First-principles data

| crystal | space group | system | theory | remark | result |
|---|---|---|---|---|---|
| zirconium tin oxide (ZrSnO4) | I-4m2 | (100) surface, 9.9 Å slab | PET-MAD-S 1.6+D3(BJ) (machine-learned potential) | - | E_surf 1.4 J/m² |
| CdZn2STe2 | P3m1 | - | r2SCAN+SOC | doubtful: it includes the strain energy of another functional's geometry | ΔE_f -0.7 eV atom⁻¹ |
| monoclinic Ga2S3 | - | cadmium substitutional on gallium (Cd_Ga) (site 2 of 2), 1 in every 12 substituted | PET-OMat-S+D3(BJ) (machine-learned potential) | - | energy of substitution 1.3 eV |
| Ti2Pd3Au4 | C2/m | - | HSE12 | - | density of states within about 0.4 eV of the Fermi energy 0.278 states/eV per atom |
| Zr4CoAg intermetallic | P4/mmm | (110) surface, 9.0 Å slab | HSE12s | doubtful: the cells may be in different spin or electronic states, so their differences needn't come from the stated change | DOS spin polarization near E_F -6.03 % |
| TiRhCu intermetallic | I4mm | (110) surface, 8.9 Å slab | HSE06 | - | density of states within about 0.2 eV of the Fermi energy 0.469 states/eV per atom |
| titanium vanadium oxide (Ti5V3O16) | P1 | - | HSE12s | - | calculated E_gap 3.1 eV |
| IrRhZnAl intermetallic | F-43m | nickel substitutional on rhodium (Ni_Rh), 1 in every 8 substituted | r2SCAN | doubtful | energy of substitution 0.6 eV |
| CuMoO4-III | P-1 | - | PBEsol+U | not the ground state | calculated largest E_g near the Fermi energy 1.299 eV; calculated energy separation between the highest filled and lowest empty states 1.299 eV |
| Mg3Ir2PtIn3 | P-62m | - | TM | doubtful: it includes the strain energy of another functional's geometry | ΔE_f -0.3 eV atom⁻¹ |
| BaZnCO3F2 | P63/m | H substituting for F, 1 in 12 | HISS | - | calculated largest E_g near the Fermi energy 7.044 eV; calculated energy separation between the highest filled and lowest empty states 7.044 eV |
| BaCuSi2O6 | I4/mmm | neutral H interstitial, 40-atom cell | HSE06 | doubtful | calculated largest E_g near the Fermi energy 2.453 eV |